Simulation summary

Q: What does r2SCAN+rVV10//rev-vdW-DF2 give for dmbd adsorbed on Ru(10-11) (dmbd: 2,3-dimethylbutadiene) (remark: the same calculation in rev-vdW-DF2 missed its lab check)?
A: The energy of adsorption (negative = exothermic) is -3.13 eV and the formation energy w.r.t. CH₄(g) + H₂(g) is 3.38 eV.

Q: What does transition-state theory on optB88-vdW//r2SCAN+rVV10 (no better than guessing on published processes) give for the initial uptake of MoCl5 after the inhibitor pyrrole (100 Pa; a layer with a one-molecule gap in each cell wherever it stays) on bare Mo(110) versus amorphous Si₃N₄ with 4.3 NH₂ and 4.3 NH per nm² (p_precursor = 10 Pa) (remark: r2SCAN+rVV10 missed its lab check on sticking probabilities; first steps on ideal surfaces, not a film's selectivity; one patch of a glass that a learned potential made; the slab has a lower form; this approach missed its lab check on selectivity; uptake on Mo(110) is rough; uptake on Si3N4 is rough)?
A: The log10(R_Mo(110)/R_Si₃N₄) for uptake at 250 °C is 0.0, the log10(R_Mo(110)/R_Si₃N₄) for uptake at 400 °C is 0.0 and the log10(R_Mo(110)/R_Si₃N₄) for uptake at 550 °C is 0.3.

Q: What does HSE06-D3(BJ) give for the band of the free N-H stretch of hydrogen-bonded NH2 bonded to Al (one mode per cell) at the reacting site after the step N-H* + HfCl4 → N-HfCl3* + HCl on NH₂/H-terminated AlN(101̄0) (one NH₂ on each surface Al, one H on each surface N) (0.9 nm² supercell) (remark: the product may have lower forms)?
A: The band position (harmonic approximation) is 3621 cm⁻¹.

Task: estimate the r²SCAN result for aluminum-site tantalum in ScAl₃ (space group Pm3̄m).
Answer: QTAIM atomic charge q(Ta) -0.74 e, magnetic moment on the Ta atom 0.0 μ_B, relaxation volume ΔV_rel 7.1 Å³, closest Ta-Al contact 2.82 Å and closest Ta-Sc contact 2.95 Å